We ran r2SCAN meta-GGA on SrAu2In [P63/mmc, No. 194] and found that its nearest neighbours (Au–In) is 2.85 Å and its nearest neighbours (Sr–Au) is 3.24 Å.